amorphous InGaZnO4 of low density (4.75 g/cm³), Zn atom (bonded to 4 O; 3.45 Å from the defect) at interstitial H (charge -1; as a hydroxyl; nearest metals Ga at 2.4 Å, In at 2.5 Å, In at 2.6 Å, In at 2.8 Å and Ga at 3.0 Å) by HSE06 on r2SCAN geometries (remark: such values missed their lab check; a learned potential made the glass; it may ionize in a larger cell; metals trap two of the electrons, and in HSE06 such forms are almost never as stable as charge +1) -> ⁶⁷Zn C_Q 20.1 MHz